Calculated properties

hexagonal Ag3CuIn3(10-11) slab in P63/mmc, 7.6 Å film by PET-OMAD-S (machine-learned potential) => surface energy per unit area 0.84 J/m2
tetragonal Mo2TaW(110) slab in P4/mmm, 6.7 Å film by PET-MAD-S 1.6 (machine-learned potential) => surface energy per unit area 3.14 J/m2
tetragonal FeZn2(110) slab in I4/mmm, 3.6 Å film by MACE-MPA-0 (machine-learned potential) => surface energy per unit area 1.23 J/m2
tetragonal BMn2(100) slab in I4/mcm, 5.0 Å film by r2SCAN (remark: doubtful: it includes the strain energy of another functional's geometry) => surface energy per unit area 2.74 J/m2
Ca2ZnGa6 in C2/m, (110) surface, 20.1 Å film by WC (remark: doubtful: it includes the strain energy of another functional's geometry) => surface energy per unit area 0.96 J/m2
Ti2Ni3Si4 in Cmce, (110) surface, 4.7 Å film by BEEF-vdW (remark: doubtful: it includes the strain energy of another functional's geometry) => surface energy per unit area 1.90 J/m2
monoclinic Al2PdPt8(001) slab in C2/m, 11.9 Å film by r²SCAN+SOC (remark: doubtful: it includes the strain energy of another functional's geometry) => surface energy per unit area 1.95 J/m2
orthorhombic GeLa(100) slab in Cmcm, 9.1 Å film by PET-OMat-S (machine-learned potential) => surface energy per unit area 0.98 J/m2
NbNi2 in I4/mmm, (001) surface, 15.6 Å film by MACE-MPA-0 (machine-learned potential) => surface energy per unit area 2.31 J/m2
Heusler HfNi2Al in Fm-3m, (110) surface, 6.4 Å film by TM (remark: doubtful: it includes the strain energy of another functional's geometry) => surface energy per unit area 2.22 J/m2
LaAgPb in P63mc, (11-20) surface, 9.7 Å film by HSE06 (remark: doubtful: it includes the strain energy of another functional's geometry) => surface energy per unit area 0.98 J/m2
orthorhombic Cd2Hg3Te5(100) slab in Imm2, 6.9 Å film by HSE06 => surface energy per unit area 0.19 J/m2
tetragonal As4GeSnZn2(100) slab in I-4, 11.5 Å film by BEEF-vdW (remark: doubtful: it includes the strain energy of another functional's geometry) => surface energy per unit area 0.74 J/m2
Ta3WMn2 in P4/mmm, (101) surface, 11.7 Å film by r2SCAN => surface energy per unit area 2.90 J/m2
FrLiHgSe2 in I-4m2, (100) surface, 4.4 Å film by r2SCAN => surface energy per unit area 0.29 J/m2
Li2TiN2 in P-3m1, (11-20) surface, 7.6 Å film by HSE12s (remark: doubtful: it includes the strain energy of another functional's geometry) => surface energy per unit area 1.95 J/m2
LaPd5Al2 in I4/mmm, (100) surface, 8.3 Å film by r2SCAN => surface energy per unit area 1.43 J/m2
tetragonal MoNb2(001) slab in I4/mmm, 14.6 Å film by PBEsol => surface energy per unit area 2.84 J/m2
tetragonal Hf5MnSb2(101) slab in I4/mcm, 4.9 Å film by PBEsol => surface energy per unit area 1.59 J/m2
NaH in Fm-3m, (001) surface, 11.9 Å film by r2SCAN => surface energy per unit area 0.26 J/m2
RbBiF6 in R-3, (11-20) surface, 11.7 Å film by r²SCAN+SOC => surface energy per unit area 0.12 J/m2
tetragonal Cr5V3(110) slab in P4/mmm, 8.1 Å film by r2SCAN => surface energy per unit area 3.29 J/m2
monoclinic Nb8TaTi2(001) slab in C2/m, 12.3 Å film by PBEsol => surface energy per unit area 2.47 J/m2
rhombohedral SiTi5(10-10) slab in R32, 7.2 Å film by PBEsol => surface energy per unit area 2.21 J/m2